Calculated properties

| Compound | Case | Method | Hf(central)–N(leaving) Wiberg index | Intrinsic atomic orbital partial charge on the central hafnium atom [e] | Charge of the departing N atom in the intrinsic atomic orbital basis [e] |
|---|---|---|---|---|---|
| second intermediate in the aqueous cleavage of the Hf-N bond of Hf(OH)3-NHHf(OH)3 (a cluster model of the oxidised surface of a nitride of Hf) by H2O2 (keeping its O-O bond) | 3 further explicit waters, etchant at 1 mol/L, a path on which the metal first binds the new group; at this point: with the bond whole and a new group other than water on the metal | ωB97M-V/SMD//B3LYP-D4 | 0.37 | 1.65 | -0.98 |